DFT results

GGA-PBE gives the (0001) surface plane of AlB2-type B$_{2}$Sc a surface energy per unit area of 3.2 J m-2.

r²SCAN predicts that the (100) surface plane of Heusler AlNi$_{2}$Zr (no spin) has a surface energy per unit area of 2.3 J m-2.

r²SCAN predicts that the (0001) surface plane of Cu$_{2}$Hf$_{5}$S$_{12}$ (No. 166) has a surface energy per unit area of 0.0 J m-2.

GGA-PBE predicts that the (10-14) surface of SrCu2Ga (R-3m) has a surface energy per unit area of 0.8 J m-2.

r²SCAN+rVV10 gives the (111) surface plane of CrB-type RhTh a surface energy per unit area of 1.4 J m-2.

r²SCAN+rVV10 predicts that the (001) monoclinic Ag2AuTe2Tl surface (C2/m, monoclinic) has a surface energy per unit area of 0.2 J m-2.

r²SCAN predicts that the (20-21) surface plane of Al$_{3}$IrLa$_{3}$Ni$_{2}$ (No. 189) (no spin) has a surface energy per unit area of 1.2 J m-2.

r²SCAN+rVV10 predicts that the (0001) surface plane of Bi$_{5}$CsTi$_{3}$ (No. 191) has a surface energy per unit area of 0.3 J m-2.

r²SCAN+rVV10 gives the (10-12) facet of TlZr2N MAX phase a surface energy per unit area of 1.8 J m-2.

GGA-PBE gives the (001) surface plane of CsRu$_{2}$Se$_{2}$ (No. 139) a surface energy per unit area of 0.2 J m-2.

r²SCAN+rVV10 predicts that the (110) surface plane of Cl$_{4}$Cs$_{2}$Yb (No. 139) (remark: may be polar) has a surface energy per unit area of 0.5 J m-2.

r²SCAN+rVV10 gives the (001) surface plane of CaTeZr (No. 139) a surface energy per unit area of 0.6 J m-2.